Simulation summary

According to DFT-r2SCAN, CrLi4H4O (I4/m) has a V/N of 8 Å^3/atom.